Computed values

According to PBE+D3, GeSi2O6 (space group C2, No. 5) has an atomic volume of 12.8 Å³/atom. At the MACE-MPA-0 (machine-learned potential) level, InYAsBr3 (space group Pmmm, No. 47) shows an atomic volume of 31.4 Å³/atom.